First-principles data

We ran LAK + defect scattering theory on the point defect Ti_{Si} in tungsten disilicide [I4/mmm] (remark: not checked against measurements; only the initial slope, as a whole at.% may add far less) and found that its Tr(Δρ_0)/(3c) (c → 0) is 11.1 μΩ cm per at.%.
We ran scalar-relativistic CCSD(T) on a free pair of neutral boron and tellurium atoms (lowest-lying state found, measured from the free-atom dissociation limit) (remark: not checked against measurements) and found that its interatomic potential energy U(r) at r = 1.6 Å is -1.066 eV and its interatomic potential energy U(r) at r = 1.8 Å is -3.413 eV.
When the reaction Si-N + H2S → Si-SH + H-N of one molecule with one Si-N bond in amorphous Si44N62H26 (a model of SiN:H at 20 at.% H concentration) (bond selected as typical, Si–N distance 1.75 Å, first shell of 4 N for the attacked Si and 3 Si for the leaving N, Si–N–Si angles involving the bond 112°, 124°) is calculated with transition-state theory on r2SCAN+rVV10 (remark: not checked against measurements; the glass is a bond-switching model; other bonds change too; the attacked bond doesn't fully break; no tunnelling or back reaction), the common logarithm of the preexponential factor A in s⁻¹ (T = 25 °C, zero-point contribution included) is 13.9, the log10 of the reaction rate constant k in s⁻¹ at 400 °C, starting from the molecular precursor state beside the bond is -25.1, the log10(r/s⁻¹) for the per-bond rate r at 400 °C and an equilibrium gas pressure of 1 bar is -40.9, the common logarithm of the preexponential factor A in s⁻¹ (T = 400 °C, zero-point contribution included) is 13.2, the log10 of the reaction rate constant k in s⁻¹ at 900 °C, starting from the molecular precursor state beside the bond is -9.0 and the log10(r/s⁻¹) for the per-bond rate r at 900 °C and an equilibrium gas pressure of 1 bar is -21.6.
When the etch step *CuI + *I → CuI2(g) (the Cu is an adatom, and takes I from the terrace) on (111) surface of copper carrying 1.1 I per nm² on the terrace (surface unit cell of 0.88 nm²) is calculated with RPBE//r2SCAN+rVV10 (remark: not checked against measurements; the open-shell product is less sure), the ΔE_rxn (to separated products) is 1.75 eV and the desorption energy of the product molecule is 1.94 eV.
When V on Zn's site in ZnInGaO4 [R3m] (ordered model, charge +3, no free-carrier scattering, 1e20 defects/cm³) is calculated with PBEsol (partly with r2SCAN force constants) + T-matrix and Boltzmann transport (remark: the same calculation in r2SCAN missed its lab check on dopants that give free carriers; the defect's scattering is probably a little low; the real, disordered material conducts heat much less well), the κ_L (⊥ c, 300 K) is 18.3 W/m-K and the lattice thermal conductivity along the c axis at 300 K is 13.8 W/m-K.
When the gas-phase dissociation AlCpH2 → AlH2 + Cp is calculated with B2GP-PLYP-D3(BJ)//ωB97X-D3(BJ) (remark: not checked against measurements), the 0 K bond dissociation energy is 3.38 eV.
We ran binary-encounter-Bethe (BEB) theory on Hartree-Fock orbitals with an ωB97M-V threshold on gaseous Zr(NMe2)4 (name: tetrakis(dimethylamido)zirconium (TDMAZ)) (remark: not checked against measurements; Hartree-Fock's electronic state may differ from DFT's) and found that its peak value of the total electron ionisation cross-section Q_ion is 35.9 Å² and its incident electron energy at maximum ionization cross section is 76 eV.
When polar orthorhombic (Pca21) ZrO2 with Y on 12.5% of the cation sites and compensating vacancies on 3.12% of the O sites, with the dopants filling adjacent cation planes in turn, normal to the polar phase's a axis (stress-free, Zr28Y4O62 cell, lowest unconstrained path found for polarization reversal in 32 formula units) is calculated with r2SCAN+rVV10 (remark: not checked against measurements; the polar phase is strongly distorted), the polarisation switching barrier is 7.0 meV per formula unit.